1. NbWSi4 (niobium tungsten silicide) in Cmmm, orthorhombic: PBEsol formation energy -0.5 eV per atom